Calculated properties

PET-OMAD-S (machine-learned potential) gives bismuth at the tin position in PtS7Sn3Te (space group R3m) (1 out of 6) a substitution energy E_sub of 1.00 eV.
r2SCAN+D3(BJ)+SOC gives rhodium at the tin position in CdI2-type tin diselenide (1 out of 9) (remark: doubtful: it includes the strain energy of another functional's geometry) a substitution energy E_sub of 0.03 eV.